Calculated properties

When the band of the rock of CH3 bonded to C (mixed with the O-C stretch of CH2 bonded to C and O; C-C stretch of CH3 bonded to C; the 2nd highest in wavenumber of 3 such; one mode per cell) at the reacting site after the step O-H* + Hf(OEt)4 → O-Hf(OEt)3* + EtOH on α-cristobalite SiO2(101) with 4.9 single silanols per nm² (1.6 nm² cell) is calculated with PBEsol (remark: not checked against measurements; the product may have lower forms; rough, from few k-points), the integrated IR absorption intensity per cell, summed over both in-plane polarisations is 290 km/mol. We ran rev-vdW-DF2 on the band of the C-H stretch of CH3 bonded to Mo and Si (the 2nd highest in wavenumber of 3 such; one mode per cell) at the reacting site before the step F* + SiMe3* → SiMe3F (earlier: SiMe3F dissociates at its bond to F) on Mo(110) (clean) (simulation cell of 1.1 nm²) (remark: not checked against measurements) and found that its IR band intensity per simulation cell (electric field along the surface normal) is 0.9 km/mol.